compound  system  functional  remark  result
amorphous SiO2 surface at a coverage of 4.1 OH per nm²  C atom (in C2F3O2; bonded to 2 O and C) of the adsorbed product of the step OH* + CF3COOH → O2CCF3* + H2O, coverage 0.69 per nm²  PBEsol ΔSCF on r2SCAN+rVV10 geometries  its lab check passed, but had no case like this; one small patch, and a learned potential made the glass; the surface is metastable, as it has a lower form; the product may have lower forms; less sure, as electrons probably drifted into a level that the hole pulls down  C 1s core-level binding energy (CLBE, from the surface's pre-adsorption vacuum level, aligned to one measured peak) 295.61 eV
bare Ru(0001) slab  C atom (in C14H16Ru; bonded to H, 2 C and Ru, and to Ru of the surface) of reacted Ru(EtCp)2 (split into C14H16Ru (on Ru) and 2 × H (on Ru)), coverage 0.99 per nm²  PBEsol ΔSCF on r2SCAN+rVV10 geometries  its lab check passed, but had no case like this; other products may be lower  C 1s core-level binding energy relative to EF (calibrated against one experimental peak) 284.58 eV